DFT results

crystal; symmetry; case; functional; remark; result
Si0.5Ge0.5(100)-(2×1), with one H on each dimer atom; -; "F atom (bonded to Si of the surface; F-surface Si 1.62 Å; one of 2 alike) of reacted ClF3 (split into Cl (on Si) and 3 × F (on Si)), coverage 0.82 per nm²"; r²SCAN on r²SCAN+rVV10 geometries; "one random arrangement of the alloy; other products may be lower"; "ground-state QTAIM charge of F -0.87 e; QTAIM charge of F in the presence of the core hole, including the hole's charge -0.07 e; increase in the adsorbate's Bader electron population with the core hole (an overestimate of the charge transfer) 0.17; highest minus lowest initial-state F 1s core-level shift (CLS) among like atoms 0.11 eV"
alpha-quartz SiO2; P3_221; nearest-neighbor Zr_{Si}–F_{i} pair, charge -1, atom: F with 1 Zr at 2.01 Å and 3 O at 2.49 to 2.56 Å, part of the defect; r2SCAN meta-GGA; -; F Bader charge q (ground state) -0.78 e
clean C54 TiSi2(001) surface; -; "F atom (bonded to W, and to Ti of the surface; F-W 2.15 Å, F-surface Ti 1.94 Å) of intact adsorbed WF6, areal coverage of 0.64 per square nanometer"; r²SCAN on r²SCAN+rVV10 geometries; "the thin slab distorts; the surface is metastable, as it has a lower form; at best metastable, as a reacted form is lower"; "ground-state QTAIM charge of F -0.70 e; QTAIM charge of F in the presence of the core hole, including the hole's charge -0.03 e; increase in the adsorbate's Bader electron population with the core hole (an overestimate of the charge transfer) 0.56"
TiN(111), with a full layer of O in the places of the next N, and H on one O in three; -; "F atom (bonded to Mo; F-Mo 1.85 Å; one of 2 alike) of intact adsorbed MoF6, coverage 1.08 per nm²"; r²SCAN on r²SCAN+rVV10 geometries; "an idealized termination; may be in another magnetic state; a bond of the surface opens"; "ground-state QTAIM charge of F -0.58 e; highest minus lowest initial-state F 1s core-level shift (CLS) among like atoms 0.11 eV"